orthorhombic MgTi5Zn6 (space group Immm) by r²SCAN => ρλ product along the least favorable axis 61.1 ×10⁻¹⁶ Ω m²
orthorhombic Rb3TiF8 (space group Cmcm) by r²SCAN => effective hole mass along the crystallographic c axis 6.0 m_e
C28H24CoN6O8 (space group P-1) by r²SCAN+rVV10 => energy offset ΔE to the next same-spin valence band 0.04 eV, energy separation between the spin-up and spin-down valence-band maxima 0.19 eV
monoclinic Na3AmV2O8 (space group P2_1/c) by r²SCAN => theoretical minimum vertical gap between the valence and conduction bands 0.79 eV, bandgap calculated with spin–orbit coupling (SOC) 0.51 eV
KBeGaAs2 (space group C2/m) by r²SCAN shifted to the HSE06 gap => RI at 589 nm (9° from the c axis) 3.00, n (E ∥ b, λ = 589 nm) 3.07, refractive index at 589 nm nearly normal to the bc plane 3.42
rhombohedral La3O3Se (space group R-3) by HSE06 => theoretical minimum vertical gap between the valence and conduction bands 0.94 eV, bandgap calculated with spin–orbit coupling (SOC) 0.72 eV
tetragonal Ca3Cr2O7 (space group I4/mmm) by r²SCAN+U => elastic stiffness C11 258 GPa, elastic stiffness C12 120 GPa, elastic stiffness C13 110 GPa, elastic stiffness C33 312 GPa, elastic stiffness C44 88.7 GPa, elastic stiffness C66 93.8 GPa
cubic KHgF3 (space group Pm-3m) by r²SCAN => potassium 3p occupation number per atom 6.0, mean energy of the filled potassium 3p states measured from the valence band edge -12.47 eV, mercury 5d occupation number per atom 9.9, mean energy of the filled mercury 5d states measured from the valence band edge -4.51 eV, fluorine 2p occupation number per atom 5.7, mean energy of the filled fluorine 2p states measured from the valence band edge -3.14 eV
triclinic K2As2Se3S (space group P1) by r²SCAN+rVV10 => CBM effective mass 0.73 m_e
V4WMo (space group F-43m) by r²SCAN (remark: metallic, and in good metals electrons carry most of the heat) => Pugh's ratio B/G 2.60, longitudinal elastic wave velocity (vl) 6.15 km s⁻¹, transverse sound velocity 3.10 km s⁻¹, Debye sound velocity vD 3.48 km s⁻¹, characteristic Debye temperature Θ 429 K, amorphous limit of the lattice thermal conductivity 1.2 W/(m·K)
monoclinic K3NpF6 (space group P2_1/c) by r²SCAN+U => average QTAIM atomic volume of K 20.2 Å3, average QTAIM atomic volume of Np 19.9 Å3, average QTAIM atomic volume of F 18.8 Å3
triclinic CsH3P2O7·H2O (space group P-1) by r²SCAN => cesium 5p occupation number per atom 6.0, mean energy of the filled cesium 5p states measured from the valence band edge -5.03 eV, hydrogen 1s occupation number per atom 0.4, mean energy of the filled hydrogen 1s states measured from the valence band edge -6.55 eV, phosphorus 3p occupation number per atom 1.1, mean energy of the filled phosphorus 3p states measured from the valence band edge -5.26 eV
orthorhombic BaCaZnF6 (space group Imma) by r²SCAN => nearest-neighbour Zn–F distance 1.99 angstrom, nearest-neighbour Ca–F distance 2.27 angstrom, nearest-neighbour Ba–F distance 2.68 angstrom
orthorhombic Sr2CuZnGa2 (space group Ibam) by r²SCAN => shear elastic modulus 24.9 GPa, Young's modulus (Y) 62.1 GPa, Poisson coefficient 0.25, density 5.15 g/cm^3, incompressibility K 40.3 GPa, Ranganathan–Ostoja-Starzewski anisotropy index 0.57
cubic Nb3Sb2Te5 (space group I-43m) by r²SCAN => average QTAIM atomic volume of Nb 15.5 Å3, average QTAIM atomic volume of Sb 26.0 Å3, average QTAIM atomic volume of Te 28.7 Å3
ErAgPb (space group P-62m) by r²SCAN => formation energy per atom -0.46 eV atom⁻¹